{"formula": "ZnAlCrS4", "sg": "Imma", "xc": "hybrid DFT (HSE06)", "remark": "doubtful: it includes the strain energy of another functional's geometry", "excess enthalpy over a mechanical mixture of I41/amd ZnCr2S4 and I41/amd ZnAl2S4 [meV/atom]": -3.423}